compound, case, theory, remark, "log10 of the surface reaction rate constant relative to the adsorbed state, k in s⁻¹, T = 250 °C"
a-HfO2 (6.7 OH/nm²), "reaction HfCl4 → HfCl3* + Cl* at a full inhibitor layer of pinacolborane (bound by HBpin + H* → BC6H12O2* + H2; 3.3 per nm²), less one molecule per cell,, 1.19 nm² slab cell, gas phase at 10 Pa", transition-state theory on optB88-vdW//r²SCAN+rVV10, "not checked against measurements; from a constrained structure, not a true saddle; one patch of a glass that a learned potential made; the top may be a constrained point on the way into the layer; with estimated vibrations", 11.5